tetragonal CuOTeY (space group P4/nmm) was studied in SevenNet-0 (machine-learned potential) (remark: without LO-TO splitting), where its ω_max(Γ) equals 459 cm⁻¹.

Within r2SCAN meta-GGA, monoclinic yttrium scandium carbide YScC (space group P2/m) ([010] axis strained uniaxially by +0.8%) (remark: without LO-TO splitting) is found to have an ω_max(Γ) of 543 cm⁻¹.